trigonal CoPtNi4Cu2 (P3m1); PBEsol; atomic volume: 11.5 Å3/atom